First-principles data

Mn2FeTe3 (R32, rhombohedral), -2.25% biaxial strain in the (0001) plane by PET-OMat-S (machine-learned potential) -> energy relative to the unstrained cell 3.230 meV/atom, mean in-plane stress, positive in tension -0.759 GPa
Li2CoRhO4 (C2/m, monoclinic), -1.5% biaxial strain in the (100) plane by HSE03 (remark: doubtful: it includes the strain energy of another functional's geometry) -> energy relative to the unstrained cell -5.308 meV/atom
ordered Ga0.75Al0.25P (Pmm2, orthorhombic), +3.38% shear strain between [100] and [010] by GGA-PBEsol -> energy relative to the unstrained cell 2.560 meV/atom, shear stress 1.204 GPa
ordered Sn0.5Ge0.5O2 (P2_1/c, monoclinic), +1% biaxial strain in the (001) plane by PET-OMat-S (machine-learned potential) -> energy relative to the unstrained cell 1.976 meV/atom, mean in-plane stress, positive in tension 2.792 GPa
FePdNi2 (Pmm2), +2.25% shear strain between [010] and [100] by PET-OMat-S (machine-learned potential) -> energy relative to the unstrained cell 2.191 meV/atom, shear stress 2.551 GPa
magnesium telluride (Fm-3m, cubic), +0.5% biaxial strain in the (001) plane by WC -> energy relative to the unstrained cell 0.406 meV/atom, mean in-plane stress, positive in tension 0.537 GPa
cadmium germanium arsenide (Aem2, orthorhombic), +1.6% biaxial strain in the (100) plane, other dimensions held by r²SCAN -> energy relative to the unstrained cell 5.309 meV/atom, mean in-plane stress, positive in tension 2.081 GPa
δ-titanium hydride, +2.4% uniaxial strain along [111] by PET-MAD-S 1.6 (machine-learned potential) -> energy relative to the unstrained cell 1.498 meV/atom, uniaxial stress, positive in tension 2.871 GPa